DFT results

- rhombohedral Lu<sub>3</sub>O<sub>3</sub>(OH)Se (space group R-3m, #166), (0001) facet: r2SCAN+rVV10 VBM depth below vacuum (semi-local functional) 2.24 eV, CBM depth below vacuum (semi-local functional) 0.11 eV
- Cs3TeF (space group Pm-3m), (110) surface: r2SCAN+rVV10 VBM depth below vacuum (semi-local functional) 2.27 eV, CBM depth below vacuum (semi-local functional) -0.47 eV
- monoclinic BiScO<sub>4</sub> (space group P2/c, #13), (101) facet: r2SCAN+rVV10 (remark: about 1.5 eV less on a face of like energy) VBM depth below vacuum (semi-local functional) 7.16 eV, CBM depth below vacuum (semi-local functional) 5.29 eV
- orthorhombic Nb<sub>2</sub>Mo<sub>3</sub>O<sub>14</sub> (space group Imm2, #44), (010) facet: r2SCAN+rVV10 (remark: the crystal distorts in a learned potential) VBM depth below vacuum (semi-local functional) 8.69 eV, CBM depth below vacuum (semi-local functional) 7.11 eV
- triclinic Na<sub>6</sub>Nb<sub>5</sub>MoOF<sub>35</sub> (space group P1, #1), (001) facet: r2SCAN+rVV10 (remark: from the mean of two unlike faces) VBM depth below vacuum (semi-local functional) 10.50 eV, CBM depth below vacuum (semi-local functional) 6.41 eV
- tetragonal lanthanum oxytelluride (space group I4/mmm, #139), (103) facet: r²SCAN (remark: about 1.9 eV more on a face of like energy) VBM depth below vacuum (semi-local functional) 4.20 eV, CBM depth below vacuum (semi-local functional) 1.74 eV
- Tm2MgCS2 (space group P-3m1), (01-12) surface, against: TiO2: r2SCAN+rVV10 (remark: 4f levels left out) VBM depth below vacuum (semi-local functional) 4.22 eV, CBM depth below vacuum (semi-local functional) 3.46 eV
- triclinic SnSiO<sub>2</sub>F<sub>4</sub> (space group P-1, #2), (001) facet: r2SCAN+rVV10 VBM depth below vacuum (semi-local functional) 10.48 eV, CBM depth below vacuum (semi-local functional) 6.35 eV
- stillwellite-type barium borophosphate, (10-10) facet: r²SCAN VBM depth below vacuum (semi-local functional) 7.17 eV, CBM depth below vacuum (semi-local functional) 0.77 eV
- monoclinic TiNb<sub>6</sub>MoO<sub>20</sub> (space group Pm, #6), (100) facet: r2SCAN+rVV10 (remark: from the mean of two faces 0.6 eV apart) VBM depth below vacuum (semi-local functional) 7.26 eV, CBM depth below vacuum (semi-local functional) 5.29 eV
- monoclinic V<sub>2</sub>Mo<sub>2</sub>O<sub>11</sub> (space group C2, #5), (001) facet: r2SCAN+rVV10 VBM depth below vacuum (semi-local functional) 8.21 eV, CBM depth below vacuum (semi-local functional) 6.70 eV
- trirutile magnesium bismuthate, (110) facet: r2SCAN+rVV10 (remark: about 1.5 eV less on a face of like energy; a learned potential puts a cut that couldn't be used 0.08 J/m² lower) VBM depth below vacuum (semi-local functional) 7.93 eV, CBM depth below vacuum (semi-local functional) 7.79 eV
- triclinic Hg<sub>2</sub>(S<sub>3</sub>)(SO<sub>4</sub>) (space group P-1, #2), (100) facet: r2SCAN+rVV10 (remark: the crystal distorts in a learned potential) VBM depth below vacuum (semi-local functional) 5.47 eV, CBM depth below vacuum (semi-local functional) 4.09 eV
- tetragonal barium cyanamide (space group I4/mcm, #140), (112) facet: r2SCAN+rVV10 VBM depth below vacuum (semi-local functional) 4.10 eV, CBM depth below vacuum (semi-local functional) 1.09 eV
- trigonal Al<sub>5</sub>Si<sub>4</sub>C<sub>4</sub>N<sub>5</sub> (space group P3m1, #156), (11-20) facet, against: TiO2: r2SCAN+rVV10 VBM depth below vacuum (semi-local functional) 4.56 eV, CBM depth below vacuum (semi-local functional) 4.09 eV
- orthorhombic RaSi<sub>2</sub>O<sub>5</sub> (space group Pnma, #62), (100) facet: r²SCAN VBM depth below vacuum (semi-local functional) 5.10 eV, CBM depth below vacuum (semi-local functional) -0.09 eV
- NbReO6 (space group P21), (001) surface: r2SCAN+rVV10 VBM depth below vacuum (semi-local functional) 9.00 eV, CBM depth below vacuum (semi-local functional) 6.79 eV
- orthorhombic BiMoO<sub>4</sub>Cl (space group Pca2<sub>1</sub>, #29), (010) facet: r2SCAN+rVV10 VBM depth below vacuum (semi-local functional) 8.28 eV, CBM depth below vacuum (semi-local functional) 5.85 eV
- Sr2AlSi2O6N (space group P-421m), (001) surface: r2SCAN+rVV10 VBM depth below vacuum (semi-local functional) 2.46 eV, CBM depth below vacuum (semi-local functional) -2.05 eV
- tetragonal cadmium sulfide (space group P4/nmm, #129), (001) facet: r2SCAN+rVV10 VBM depth below vacuum (semi-local functional) 6.51 eV, CBM depth below vacuum (semi-local functional) 5.10 eV; vs lab value: CdS (P63mc): ionisation energy 7.21 eV, electron affinity 4.5 eV (approximate value)
- monoclinic MgCdGe<sub>2</sub>N<sub>4</sub> (space group Pc, #7), (010) facet, against: water: r2SCAN+rVV10 VBM depth below vacuum (semi-local functional) 5.88 eV, CBM depth below vacuum (semi-local functional) 3.71 eV
- trigonal Rb<sub>2</sub>WSb<sub>6</sub>O<sub>18</sub>(IO<sub>3</sub>)<sub>2</sub> (space group P-3m1, #164), (0001) facet: r2SCAN+rVV10 VBM depth below vacuum (semi-local functional) 4.97 eV, CBM depth below vacuum (semi-local functional) 1.98 eV
- (001)-oriented monoclinic NaYP2S6 surface (space group No. 5): r2SCAN+rVV10 VBM depth below vacuum (semi-local functional) 7.03 eV, CBM depth below vacuum (semi-local functional) 4.19 eV
- rhombohedral BeNiF<sub>6</sub> (space group R-3, #148), (0001) facet: r2SCAN+rVV10 (remark: a learned potential puts a cut that couldn't be used 0.18 J/m² lower) VBM depth below vacuum (semi-local functional) 10.75 eV, CBM depth below vacuum (semi-local functional) 9.02 eV
- rhombohedral Ni<sub>5</sub>Mo<sub>2</sub>TeO<sub>14</sub> (space group R3, #146), (0001) facet: r2SCAN+U+rVV10 VBM depth below vacuum (semi-local functional) 8.33 eV, CBM depth below vacuum (semi-local functional) 5.79 eV
- ScVO4 (space group C2/c), (010) surface: r2SCAN+rVV10 VBM depth below vacuum (semi-local functional) 7.81 eV, CBM depth below vacuum (semi-local functional) 5.49 eV
- LiSbO3 (space group Pnna), (011) surface, against: InP: r2SCAN+rVV10 (remark: from the mean of two faces 1.9 eV apart; about 0.9 eV more on a face of like energy) VBM depth below vacuum (semi-local functional) 7.08 eV, CBM depth below vacuum (semi-local functional) 3.91 eV
- cubic Ba<sub>3</sub>SrTe<sub>4</sub> (space group Pm-3m, #221), (100) facet: r2SCAN+rVV10 VBM depth below vacuum (semi-local functional) 4.54 eV, CBM depth below vacuum (semi-local functional) 2.70 eV
- (001)-oriented orthorhombic ScClF2 surface (space group No. 59): r2SCAN+rVV10 VBM depth below vacuum (semi-local functional) 8.74 eV, CBM depth below vacuum (semi-local functional) 4.06 eV
- rhombohedral Ti<sub>3</sub>W(PO<sub>4</sub>)<sub>6</sub> (space group R3, #146), (11-23) facet: r2SCAN+U+rVV10 (remark: a learned potential puts a cut that couldn't be used 0.29 J/m² lower) VBM depth below vacuum (semi-local functional) 8.91 eV, CBM depth below vacuum (semi-local functional) 5.88 eV
- monoclinic LiCd<sub>2</sub>InS<sub>4</sub> (space group P2/m, #10), (001) facet, atoms: relaxed in HSE06: r2SCAN+rVV10 VBM depth below vacuum (semi-local functional) 6.93 eV, CBM depth below vacuum (semi-local functional) 5.13 eV
- Cs4Zn3As2S2 (space group Cccm), (100) surface: r2SCAN+rVV10 VBM depth below vacuum (semi-local functional) 1.71 eV, CBM depth below vacuum (semi-local functional) -0.18 eV